Calculated properties

PdSiSeS$_2$ (C2/m) by r2SCAN+rVV10 → energy separation between the two highest valence bands 0.11 eV
intermetallic SrCoGa$_2$ (Cmcm) by r2SCAN → average Bader charge of Sr 1.33 e, average Bader charge of Co -0.53 e, average Bader charge of Ga -0.40 e